Calculated properties

| Formula | Case | Functional | Remark | Minimum Mo–Mo bond length [Å] | max. Mo-Mo bond distance [Å] | Length of the Mo-Al bond to the adsorbed species [Å] |
|---|---|---|---|---|---|---|
| bare Mo(110) | surface Mo atom (bonded to 10 Mo, and to Al of the adsorbate; level with the adsorbate-free surface's top heavy atom; one of 2 alike) beside reacted AlCl3 (split into AlCl (on Mo) and 2 × Cl (on Mo)), coverage 0.89 per nm² | r2SCAN+rVV10 | other products may be lower | 2.63 | 3.23 | 2.57 |